Simulation summary

A C atom (bonded to 4 C) of intact adsorbed tBuCOOH on bare Ru(0001) (coverage 0.99 per nm²) was studied in r2SCAN on r2SCAN+rVV10 geometries, where its Bader atomic charge q(C) in the electronic ground state equals 0.10 e.
Al(N(CH3)2)2Cl adsorbed on Al/Ir-terminated IrAl(110) was studied in optB88-vdW//rev-vdW-DF2 (remark: the same calculation in rev-vdW-DF2 missed its lab check on binding energies), where its ΔG of adsorption at 200 °C and a pressure of 10 Pa, harmonic adsorbate model equals -1.54 eV, its ΔG of adsorption at 300 °C and a pressure of 10 Pa, harmonic adsorbate model equals -1.22 eV and its ΔG of adsorption at 400 °C and a pressure of 10 Pa, harmonic adsorbate model equals -0.91 eV.
Within r2SCAN, Mo (space group Im$\bar{3}$m, cubic) (compressive loading in the [111] direction, uniaxial stress state) is found to have a volumetric strain (expansion positive) under 0.8% compressive strain of -0.3 %, a volumetric strain (expansion positive) under 2% compressive strain of -0.7 %, a volumetric strain (expansion positive) under 4% compressive strain of -1.4 %, a volumetric strain (expansion positive) under 6% compressive strain of -2.1 %, a volumetric strain (expansion positive) under 8% compressive strain of -2.9 % and a volumetric strain (expansion positive) under 10% compressive strain of -3.6 %.
Within ωB97M-V//ωB97X-D3(BJ), the gas-phase dissociative ionization e⁻ + Ta(NtBu)F2 → Ta(NtBu)F + F⁺ + 2 e⁻ (remark: not checked against measurements; spin-contaminated) is found to have a 0 K thermochemical threshold energy of 24.00 eV.
gaseous ZnMe(tBu) (name: (tert-butyl)(methyl)zinc) was studied in B2GP-PLYP-D3(BJ)//ωB97X-D3(BJ) (remark: not checked against measurements; more diffuse functions might bind the anion more; the ion is at best metastable), where its adiabatic electron affinity E$_{ea}$ equals -0.40 eV and its VDE (anion) equals 0.18 eV.
Within rev-vdW-DF2//r2SCAN+rVV10, the etch step *NbO + *F → NbOF(g) (the Nb is an adatom, and takes F from the terrace) on Nb(110) with 0.8 F/nm² on the terrace (1.23 nm^2 surface supercell) (remark: not checked against measurements; its electronic state is in doubt; the open-shell product is less sure) is found to have a ΔE to the separated products of 5.04 eV.
the gas-phase dissociative ionization e⁻ + AsEt3 → AsEt2⁺ + C2H5 + 2 e⁻ was studied in PBE0-D3(BJ)//ωB97X-D3(BJ) (remark: not checked against measurements), where its 0 K thermochemical threshold energy equals 9.92 eV.
The reaction N(surface) + 3/2 Cl2(g) → 3 Cl(surface) + 1/2 N2(g) on originally bare AlN(10$\bar{1}$0) in which 4.3 N per nm² were replaced by 3 Cl apiece (0.93 nm^2 surface supercell) was studied in r2SCAN+rVV10 (remark: not checked against measurements; a rebuilt layer, which a real surface needn't reach), where its average ΔE of reaction over the coverage range from zero to the present coverage equals -5.63 eV.
Within r2SCAN, a Zn$_\text{Co}$ center in B20 CoSi (space group P2$_1$3, cubic) (remark: not checked against measurements) is found to have an algebraically smallest eigenvalue of P$_{ij}$, the elastic dipole tensor (positive if the crystal expands) of 7.4 eV, an intermediate principal elastic dipole component (sign convention: positive = expansive) of 7.4 eV and a largest principal value of the elastic dipole tensor (positive for lattice expansion) of 10.7 eV.
the gas-phase dissociative ionization e⁻ + SnMe2(OH) → SnMe(OH)⁺ + CH3 + 2 e⁻ was studied in r2SCAN-D4//ωB97X-D3(BJ) (remark: not checked against measurements), where its 0 K thermochemical threshold energy equals 9.27 eV.
Within r2SCAN molecular dynamics, one impact of a neutral 5 eV H atom on bare ($\bar{1}$11)-oriented monoclinic HfO$_2$ surface (incident along the normal, aimed at a point 0.1 Å from the highest Hf atom, on a line that passes 1.69 Å from O at the top and 0.10 Å from Hf 0.9 Å below the top, slab at 0 K, depths below the host's highest atom, negative above it) (remark: one trajectory, not a mean) is found to have a potential energy gain after 12.5 fs of -0.14 eV, a potential energy gain after 14.5 fs of -0.14 eV, a potential energy gain after 16.5 fs of -0.03 eV, a potential energy gain after 18.6 fs of 0.02 eV and a potential energy gain after 61.4 fs of 0.11 eV.
Within r2SCAN, an O atom (bonded to 1 In, 1 Ga and 1 Zn; 2.58 Å from the defect) at an O vacancy holding one H (charge -1; as H on metal; the missing O was bonded to 1 Ga and 2 Zn; nearest metals Zn at 1.6 Å, Zn at 1.9 Å, Ga at 2.0 Å, Zn at 2.9 Å and Ga at 3.3 Å) in a-In–Ga–Zn–O with cation ratio In:Ga:Zn = 1:1:2 (remark: not checked against measurements; a learned potential made the glass; it may ionize in a larger cell; metals trap two of the electrons, and in HSE06 such forms are almost never as stable as charge +1; without the cell's charged background, about 0.2 eV higher per unit of positive charge; with the core hole its sign may differ) is found to have an O 1s binding energy shift in the initial-state approximation, relative to the O mean in the pristine film of -0.40 eV and a ΔE$_B$(O 1s, initial state) with respect to the same site in the defect-free cell of 0.08 eV.
Within PBEsol + SOC + Landauer transport, the Σ17(410)[001] STGB in fcc Ir (remark: the same calculation in r2SCAN missed its lab check) is found to have a resistance-area product of 0.659 fΩ m², a 1 − T̄ (T̄ = mean electron transmission probability) of 56.1 % and a Landauer conductance per unit area of 0.8513 ×10¹⁵ S/m².
Within ωB97M-V//ωB97X-D3(BJ), the gas-phase dissociation Hf(OMe)4(OH2) → Hf(OMe)4 + H2O (remark: not checked against measurements) is found to have an energy required to break the bond at T = 0 K of 0.43 eV.
gaseous Ru(acac)3 (name: tris(acetylacetonato)ruthenium) was studied in ωB97M-V//ωB97X-D3(BJ), where its Ru 4d character of the added electron's orbital in the geometry-optimised anion equals 85 %, its O 2p character of the added electron's orbital in the geometry-optimised anion equals 8 %, its C 2p character of the added electron's orbital in the geometry-optimised anion equals 5 % and its RMS orbital radius of the additional electron in the relaxed negative ion equals 1.4 Å.
Within DD-PBE0 on HSE06 geometries, a vacancy of N next to a vacancy of Si in beta-Si3N4 (space group P63/m) (charge +1, spin 1, on the N site with 3 Si at a mean 1.73 Å, about C1 symmetry, nucleus: Si with 4 N at 1.70 to 1.75 Å, 1.7 Å from the atom with the most spin) (remark: the isotropic part lacks core polarization) is found to have a ²⁹Si a$_{iso}$ of 13.8 MHz and an anisotropic HF interaction constant b for ²⁹Si (defined by A∥ = a + 2b) of -0.94 MHz.
the gas-phase dissociative ionization e⁻ + IrCp(N2) → IrCp⁺ + N2 + 2 e⁻ was studied in ωB97M-V//ωB97X-D3(BJ) (remark: not checked against measurements), where its 0 K thermochemical threshold energy equals 7.77 eV.
The initial uptake of MoO2Br2 with no inhibitor on bare Ru(0001) versus amorphous SiO2 with 4.1 OH per nm² (precursor at 10 Pa) was studied in transition-state theory on r2SCAN+rVV10 (no better than guessing on published processes) (remark: this method missed its lab check on sticking probabilities; first steps on ideal surfaces, not a film's selectivity; one patch of a glass that a learned potential made; the limits are for a further step that takes 1 s or no time; the slab has a lower form; this approach missed its lab check on selectivity; uptake on Ru(0001) may be too high), where its lower bound on the base-10 logarithm of the uptake rate on Ru(0001) relative to SiO$_2$ at 250 °C equals 2.2, its lower bound on the base-10 logarithm of the uptake rate on Ru(0001) relative to SiO$_2$ at 400 °C equals 2.8, its lower bound on the base-10 logarithm of the uptake rate on Ru(0001) relative to SiO$_2$ at 550 °C equals 3.2, its upper bound for the uptake rate on Ru(0001) relative to that on SiO$_2$, as log10, at 250 °C equals 4.6, its upper bound for the uptake rate on Ru(0001) relative to that on SiO$_2$, as log10, at 400 °C equals 4.7 and its upper bound for the uptake rate on Ru(0001) relative to that on SiO$_2$, as log10, at 550 °C equals 4.7.
A C atom (in C4H11O2Si; bonded to 3 H and O) of the adsorbed product of the step O-Si(nPr)(OMe)2* + H2O → O-Si(nPr)(OH)(OMe)* + MeOH (earlier: Si(nPr)(OMe)3 binds at O-H and loses OMe as MeOH) on α-cristobalite SiO$_2$ (101) with silanol number α$_{OH}$ = 4.9 nm⁻² (single silanols) (surface coverage 0.61 nm⁻²) was studied in r2SCAN ΔSCF on r2SCAN+rVV10 geometries (remark: its lab check passed, but had no case like this; the product may have lower forms), where its E$_B$(C 1s) (adsorbate-free surface E$_{vac}$ = 0, calibrated to one experimental line) equals 292.08 eV.
Within r2SCAN+rVV10, a freestanding (100)-oriented Hf$_{0.5}$Zr$_{0.5}$O$_2$ thin film 6 cation layers thick, cut from the ferroelectric orthorhombic Pca2_1 phase (polar axis c, Hf and Zr in alternate planes, 1×2 cell, bare, doped with 1 Si for Hf per 51 Å² cell, dopants in the middle layers) (remark: not checked against measurements; includes the doped film's leaving its phase; its sign can depend on which middle layer the dopants took) is found to have a ΔE$_{vac}$(doped) − ΔE$_{vac}$(undoped), both taken as the originally higher-E$_{vac}$ face minus the originally lower one of -0.04 eV.
a short-circuited RuAl(110)/HfO$_2$(001)/RuAl(110) capacitor with a ferroelectric Pca2_1 film (t$_{FE}$ = 8 cation layers, RuAl (CsCl type) strained to the FE, abrupt interfaces, single domain, P referenced to Fm-3m fluorite) was studied in RPBE on r2SCAN+rVV10 geometries (remark: the same calculation in r2SCAN+rVV10 missed its lab check; includes any change in the interface's bonding), where its Φ$_n$(P away from electrode) − Φ$_n$(P toward electrode) equals -0.43 eV.
a regular Al-O bond near the interface of Al2O3 on GaN(0001) (1.6 Å into the amorphous Al2O3 from interface 1, the Ga face, (0001), of GaN against Al2O3, total charge 0, reaction: among the atoms of Al-O + H2, a step that breaks Ga-O, O-Al and H-H and forms Ga-H and O-H) was studied in HSE06 (remark: one path at one site in one model; a more direct path may be much lower; not checked against measurements), where its forward reaction barrier equals 0.83 eV and its reverse barrier equals 0.44 eV.
Within ωB97M-V without VV10//ωB97X-D3(BJ), gaseous AlMe2(NMe3) (name: dimethyl(trimethylamine)aluminium) is found to have an electric dipole moment of 5.00 D.
Within HSE06 + transition-state theory with r2SCAN prefactors, an O vacancy holding two H in amorphous Ga-Zn oxide (Ga:Zn = 5:1) (mean across sites) (remark: a learned potential made the glass; not checked against measurements) is found to have a log10 of the jump rate in Hz at 100 °C, lowest-barrier H hop between metal neighbours, charge state 0 of 0.9, a log10 of the jump rate in Hz at 250 °C, lowest-barrier H hop between metal neighbours, charge state 0 of 4.3 and a log10 of the jump rate in Hz at 400 °C, lowest-barrier H hop between metal neighbours, charge state 0 of 6.2.